Calculated properties

[HSE06 on r2SCAN geometries] a-InGaZnO4 at a low density of 5.53 g/cm³, In atom (neighbours O at 2.08, 2.10 and 2.24 Å; H at 1.68 Å; nearest metal In at 3.37 Å; 1.68 Å from the defect) at an O vacancy with one H 2.4 Å away (charge 0; as H on metal; the missing O was bonded to 2 In and 1 Zn; the metals nearest to the vacant site are In at 1.9 Å, In at 2.3 Å, Zn at 2.4 Å, In at 3.2 Å and Zn at 3.3 Å) (remark: not checked against measurements; a learned potential made the glass; this method's Ga and In couplings were 30 to 70% too small in two measured radicals; the isotropic part lacks core polarization; this form is never the stable one in HSE06): isotropic hyperfine constant A_iso of ¹¹⁵In = -158 MHz, ¹¹⁵In hyperfine coupling tensor principal component (smallest in magnitude) = -147 MHz, ¹¹⁵In hyperfine coupling tensor principal component (intermediate in magnitude) = -162 MHz, ¹¹⁵In hyperfine coupling tensor principal component (largest in magnitude) = -167 MHz